Simulation summary

We ran r²SCAN on tetragonal CrGeTaN$_4$ (P4$_1$22) and found that its shear modulus is 144 GPa and its Young's modulus is 362 GPa.